Computed values

Er(SeO₃)Cl in Pnma
functional: r²SCAN
Er a-axis RMS displacement at 298 K: 0.099 Å
u_rms(Er) along b at 298 K: 0.077 Å
Er c-axis RMS displacement at 298 K: 0.081 Å
Se a-axis RMS displacement at 298 K: 0.094 Å
u_rms(Se) along b at 298 K: 0.095 Å
Se c-axis RMS displacement at 298 K: 0.096 Å

In₃AsP₂ in Cc
functional: r2SCAN+rVV10 and r2SCAN
elastic stiffness constant C44: 28.1 GPa
elastic stiffness constant C55: 28.0 GPa
elastic stiffness constant C66: 35.6 GPa
elastic stiffness constant C15: 10.7 GPa
elastic stiffness constant C25: -10.7 GPa
elastic stiffness constant C35: -0.1 GPa